First-principles data

formula; space group; case; theory; result
B3 aluminum phosphide; -; +1.6% uniaxial strain along [110]; PET-OMAD-S (machine-learned potential); "strain energy E_s 1.737 meV atom⁻¹; uniaxial stress (+ tensile, − compressive) 1.746 GPa"
Al1 Mo3; Immm; +4.5% shear strain between [010] and [001]; PET-OMAD-S (machine-learned potential); "strain energy E_s 5.556 meV atom⁻¹; tangential stress 2.618 GPa"
NbWSi4; P21/m; -1.2% biaxial strain in the (001) plane; MACE-MPA-0 (machine-learned potential); "strain energy E_s 7.150 meV atom⁻¹; average of the two in-plane principal stresses (tension taken as positive) -6.999 GPa"
low cristobalite (silica); -; +2.25% shear strain between [001] and [100]; PET-MAD-S 1.6 (machine-learned potential); "strain energy E_s 1.611 meV atom⁻¹; tangential stress 1.589 GPa"